1. stibnite Sb2S3 (Pnma), Mo on Sb's site, on the 4c site with 5 S neighbours at a mean 2.70 Å: HSE nearest-neighbour Mo–S distance, charge state 0 2.43 angstrom, Mo dopant offset from the lattice site at q = 0 0.28 angstrom, nearest-neighbour Mo–S distance, charge state -2 2.44 angstrom, Mo dopant offset from the lattice site at q = -2 0.27 angstrom